Computed values

AsKNa₂O₄ (#121) by HSE06 hybrid DFT -> mean atomic volume 15.3 A^3/atom
ordered InSb₀.₇₅P₀.₂₅ (#8), ε_[001] = +2%, uniaxial by HSE06 hybrid DFT -> mean atomic volume 32.9 A^3/atom
Sc2AlN3 (I4/mmm), +0.75% uniaxial strain along [001] by DFT (PBEsol) -> lowest zone-center optical phonon frequency (negative if imaginary) 143.6 cm-1
RuAsTe (P21/c), +5.4% shear strain between [100] and [010] by r2SCAN meta-GGA -> lowest zone-center optical phonon frequency (negative if imaginary) 100.2 cm-1
Sr2H3Br (P-3m1) by DFT (PBEsol) -> bulk modulus K 39 GPa
Br₆KSn₂Tl (#146) by PET-OMat-S (machine-learned potential) -> ΔH_f -1.15 eV per atom
ScPdAuZn (F-43m) by HSE06 hybrid DFT (remark: without LO-TO splitting) -> highest phonon wavenumber at q = 0 (without LO–TO splitting) 225 cm-1
CrRh4 (I4/mmm) by MACE-MPA-0 (machine-learned potential) (remark: without LO-TO splitting) -> highest phonon wavenumber at q = 0 (without LO–TO splitting) 241 cm-1
MgPSbSn (#24) by DFT (PBEsol) -> transverse sound velocity v_t of the polycrystalline aggregate 2.165 km/s, Debye temperature from elastic wave velocities 234.6 K
Ba₂Mg₃O₅ (#71) by SevenNet-0 (machine-learned potential) -> bulk modulus K 93 GPa
SrCd2Bi2 (P-3m1) by BEEF-vdW -> ΔH_f -0.37 eV per atom
ordered MoS₀.₅Se₁.₅ (#12) by HSE06+D3(BJ) -> mean atomic volume 18.3 A^3/atom
B₃Mo (#166), (0001) in-plane biaxial strain of +2.4%, no out-of-plane cell relaxation by r2SCAN meta-GGA -> DOS near E_F (about ±0.2 eV) 0.120 states/eV per atom, strain energy per atom 22.80 meV/atom, direction-averaged in-plane stress σ_ip (positive for tension) 15.77 GPa
CdF₆Mo (#148), with the lattice vectors of ZnMoF₆ by SevenNet-0 (machine-learned potential) -> lowest zone-center optical phonon frequency (negative if imaginary) -192.0 cm-1
Al₄Nb₂Y (#139) by HSE12s -> calculated electronic band gap 0.00 eV
AlB₂LaO₆ (#148) by r²SCAN+D3(BJ)-ATM -> static relative permittivity 14.9
CaAu4Sb (F-43m) by DFT (PBEsol) -> crystallographic density D_x 12.96 g/cc, average nearest-neighbor distance 2.937 Å, unit-cell edge length a 7.866 Å, average Ca-site bond length (16 nearest neighbors) 3.297 Å
Al₂In₂NP₃ (#38), -1.5% biaxial strain parallel to (001) by HISS -> calculated electronic band gap 0.42 eV
Ca3Al2As4 (C2/c), -1.2% biaxial strain in the (010) plane by PET-MAD-S 1.6 (machine-learned potential) (remark: without LO-TO splitting) -> highest phonon wavenumber at q = 0 (without LO–TO splitting) 377 cm-1
Ta2NbSi2C5 (P3m1) by PET-MAD-S 1.6 (machine-learned potential) (remark: without LO-TO splitting) -> highest phonon wavenumber at q = 0 (without LO–TO splitting) 831 cm-1
BaF₅Y (#123), -2.25% biaxial strain parallel to (001) by BLYP -> strain energy per atom 9.124 meV/atom, direction-averaged in-plane stress σ_ip (positive for tension) -4.409 GPa
F₆Li₂MoNa (#148) by mBJ -> maximum site-projected spin moment 2.739 μB
TiNi2B2 (I4/mmm) by HSE06 hybrid DFT (remark: doubtful: it includes the strain energy of another functional's geometry) -> ΔH_f -0.56 eV per atom
Fe2AlSi (P4/mmm), -3.6% biaxial strain in the (100) plane, other dimensions held by DFT-LDA -> lowest zone-center optical phonon frequency (negative if imaginary) 253.1 cm-1